Calculations on the dissociation of cyclo[CH2CH2CHCHCH]* into CpH* and H* on the Ru(10-11) surface with rev-vdW-DF2 yield a C-H distance in the transition state (breaking bond) of 1.52 Å, a magnitude of the transition state's imaginary frequency (rigid slab) of 861 cm-1, a net Bader charge on the adsorbate in the transition state of -0.40 e and a zero-point correction to the forward barrier of -0.10 eV.